At the RPBE//r²SCAN+rVV10 level, the etch step (*N)2Si(OH)2 + H2O(g) + H2O(g) → (*N)Si(OH)3 + *NH + H2O(g) (H2O breaking the Si-N back bond, with a second H2O as the proton's relay; once the site has reacted with 1 H2O; the site also has a dative bond to *NH2) on β-phase Si<sub>3</sub>N<sub>4</sub> (0001) surface functionalized with OH at 6.0 groups/nm² and NH at 6.0 groups/nm² (cell area 1.50 nm²) (remark: not checked against measurements; includes the relief of any strain from the step before; the surface is metastable, as it has a lower form) shows a reaction energy (from the separated reactants to the separated products) of 0.81 eV and a reaction energy (from the separated reactants to the adsorbed products, before desorption) of 0.72 eV. At the DFT (r2SCAN) level, Mn substituting for Si at the coincidence interface of C54 TiSi2(001) with Ta-terminated WC-type TaN(0001) (one solute atom per 1.38 nm², matched at 7:19 surface cells, rotated by 4.2°, TaN strained by -1.2% and -1.8%, with a the shortest axis and c the longest) (remark: not checked against measurements; an idealized interface, with no sites tried inside the TaN; may depend strongly on the coverage; the host has moments that may be an artifact; the solute relaxes over 1 Å off that site) shows a segregation energy from a substitutional site in bulk TiSi2 (negative if bound) (most stable site) of -1.59 eV. According to rev-vdW-DF2, an ordered monolayer of the thiol C12H26S (R-SH → RS* + H*, R = dodecyl, H* on a surface anion) on clean RuO<sub>2</sub>(110) surface (molecules packed at 5.1 per nm², 2 to a cell) (remark: not checked against measurements; r2SCAN+rVV10's magnetism here may be an artefact) has a work function of the uncoated surface of 5.69 eV. At the rev-vdW-DF2 level, H<sub>2</sub>O on Al/Co-terminated CoAl(110) with 6.6 preadsorbed AlCl per nm² (supercell area of 0.91 nm²) (remark: an adsorbed state may be short-lived) shows a net Bader charge on the adsorbate of -0.01 e, a work function change on adsorption of -0.13 eV and a highest harmonic wavenumber of the adsorbate of 3594 cm-1. At the hybrid DFT (HSE06) level, Te on O's site in monoclinic ZrO2 in P21/c (charge -1, spin 1/2, on the O site with 3 Zr at a mean 2.09 Å, about C1 symmetry, nucleus: Zr with 6 O at 2.11 to 2.26 Å and 1 Te at 2.60 Å, with the most spin) (remark: hardly checked against measurements for such a metal; much of the isotropic part may be the PAW potential's error; the isotropic part is numerically unsure by about 3 MHz; the orbital term is left out, and may be large; the isotropic part lacks core polarization) shows an isotropic ⁹¹Zr hyperfine coupling a of 58.4 MHz. According to TASK on r²SCAN geometries, ZnTe:Br (F-43m, N_Br = 2.8×10²⁰ cm⁻³, 1.56% of Te sites) (without spin-orbit coupling, r2SCAN+rVV10 cell size and shape kept as before doping, periodically spaced neutral dopants) (remark: not checked against measurements) has a Fermi level above the conduction band edge (undoped host with as many electrons in rigid bands) of 0.389 eV and a density of states at the Fermi level (undoped host with as many electrons in rigid bands) of 2.8e+21 per eV per cm³. At the PBEsol on HSE06 geometries level, vanadium at the tin position in rutile tin(IV) oxide in P4<sub>2</sub>/mnm, No. 136 (charge 0, spin 1/2, about D2h symmetry, nucleus: V with 6 O at 1.95 to 1.97 Å, part of the defect and with the most spin) (remark: transition-metal guests' couplings missed their lab check; the orbital term is left out, and may be large) shows an isotropic ⁵¹V hyperfine coupling a of -44.2 MHz and an axial ⁵¹V hyperfine coupling b (A∥ = a + 2b) of -84.0 MHz. According to DFT (PBEsol), an isolated B adatom on Pt(100) (remark: the same calculation in r2SCAN+rVV10 missed its lab check on barriers; the saddle lies beneath the surface) has a hopping diffusion barrier in the easiest direction of 1.573 eV. According to hybrid DFT (HSE06), cobalt at the indium position in c-indium sesquioxide (charge -1, spin 3/2, on the In site with 6 O at a mean 2.19 Å, about C2 symmetry, nucleus: O with 1 Co at 2.09 Å and 3 In at 2.16 to 2.19 Å, 2.09 Å from the atom with the most spin, mean of 2 alike) has an isotropic ¹⁷O hyperfine coupling a of -12.7 MHz, an axial ¹⁷O hyperfine coupling b (A∥ = a + 2b) of -2.06 MHz, a quadrupole coupling eQVzz/h of ¹⁷O of 1.34 MHz, a field-gradient asymmetry η of 0.77, a net spin on the atom (in its Voronoi cell) of 0.038 electrons and a net s spin on the atom (in its PAW sphere) of 0.004 electrons. At the LAK on r²SCAN geometries level, an O atom (bonded to 4 Ga; 2.42 Å from the defect) at interstitial H (charge -1; as a hydroxyl; nearest metals Ga at 2.3 Å, Ga at 2.5 Å, Ga at 2.7 Å, Ga at 2.8 Å and Ga at 3.0 Å) in Ga<sub>2</sub>O<sub>3</sub> in the amorphous phase (remark: such values missed their lab check; a learned potential made the glass; metals trap two of the electrons; includes a lasting rearrangement of the glass) shows a quadrupole coupling C_Q of ¹⁷O of 1.79 MHz. According to transition-state theory on rev-vdW-DF2, one vanadium atom adsorbed on the bare (001) face of β-phase Mo<sub>2</sub>N (remark: the same calculation in r2SCAN+rVV10 missed its lab check on barriers) has a rate per path of hopping in the easiest direction (25 °C) of 73 s⁻¹, a rate per path of hopping in the easiest direction (100 °C) of 10000 s⁻¹, a rate per path of hopping in the easiest direction (250 °C) of 3e+06 s⁻¹ and a rate per path of hopping in the easiest direction (400 °C) of 6.9e+07 s⁻¹. At the r²SCAN+rVV10//rev-vdW-DF2 level, the reaction SiH4* → SiH3* + H* on Ru(10-15) precovered with 8.9 O per nm² (1.35 nm² cell) (remark: not checked against measurements; the layer rearranges into a higher form than its reference, and a lower one may exist; it may split as it lands; the search may have missed a lower arrangement of the layer) shows a reaction energy (each species adsorbed separately) of -0.97 eV.